## rock-salt MgO with 1 Li for Mg and 1 F for O in 16 formula units, lowest arrangement found, stress-free, space group I4mm, pseudocubic axes a ≤ b ≤ c
PBEsol on r2SCAN+rVV10 geometries results
remark: this method missed its lab check
a-axis high-frequency permittivity ε_∞: 3.09
ε^∞_bb: 3.09
high-frequency dielectric constant along c: 3.09

## TiO2:In,Li (rutile, 1 In_Ti + 1 Li_i in 16 f.u.), lowest-energy arrangement identified, zero stress, space group P1, ideal rutile cell setting with a ≤ b
DFT-PBEsol results
remark: the same calculation in PBEsol on the r2SCAN+rVV10 structure missed its lab check; the rutile cell can't hold a distortion that may lower it
a-axis high-frequency permittivity ε_∞: 6.64
ε^∞_bb: 6.68
high-frequency dielectric constant along c: 7.99

## (100) TiO2/SiO2 SL (anatase), 3 and 1 cation planes in turn, stress-free, space group Pmma, the ideal anatase cell's axes
DFT (LDA) results
remark: the same calculation in PBEsol on the r2SCAN+rVV10 structure missed its lab check
a-axis high-frequency permittivity ε_∞: 5.94
ε^∞_bb: 6.13
high-frequency dielectric constant along c: 5.63

## SrHfO3 (perovskite, 8 f.u.) with 1 La-for-Sr and 1 Na-for-Sr substitutions, Pm-symmetry configuration, lowest in energy of those found, stress σ = 0, pseudocubic directions with c ≥ b ≥ a
PBEsol on r2SCAN+rVV10 geometries results
remark: this method missed its lab check
a-axis high-frequency permittivity ε_∞: 4.45
ε^∞_bb: 4.46
high-frequency dielectric constant along c: 4.48

## anatase-type TiO2 doped with 1 Ti-site In and 1 O-site F per 16 formula units, lowest-energy atomic arrangement found, Pmm2 after optimization at zero stress, referred to ideal anatase axes a ≤ b
DFT-PBEsol results
remark: the same calculation in PBEsol on the r2SCAN+rVV10 structure missed its lab check
a-axis high-frequency permittivity ε_∞: 6.31
ε^∞_bb: 6.58
high-frequency dielectric constant along c: 6.00

## SrHfO3 perovskite (1 W_Hf + 1 Sr vacancy per 8 f.u.), lowest-energy configuration found, zero stress, space group P1, pseudocubic axes with a ≤ b ≤ c
DFT-PBEsol results
remark: the same calculation in PBEsol on the r2SCAN+rVV10 structure missed its lab check
a-axis high-frequency permittivity ε_∞: 4.59
ε^∞_bb: 4.58
high-frequency dielectric constant along c: 4.64

## BaZrO3 (perovskite, 8 f.u.) with 1 Y-for-Zr and 1 Ta-for-Zr substitutions, lowest-energy configuration found, zero stress, space group P4/m, pseudocubic axes with a ≤ b ≤ c
DFT (LDA) results
remark: the same calculation in PBEsol on the r2SCAN+rVV10 structure missed its lab check
a-axis high-frequency permittivity ε_∞: 4.87
ε^∞_bb: 4.87
high-frequency dielectric constant along c: 4.95

## SrZrO3 (perovskite, 8 f.u.) with 1 Mg-for-Zr and 2 Nb-for-Zr substitutions, lowest-energy configuration found, zero stress, space group P-1, pseudocubic axes with a ≤ b ≤ c
DFT-PBEsol results
remark: the same calculation in PBEsol on the r2SCAN+rVV10 structure missed its lab check
a-axis high-frequency permittivity ε_∞: 4.75
ε^∞_bb: 4.72
high-frequency dielectric constant along c: 4.74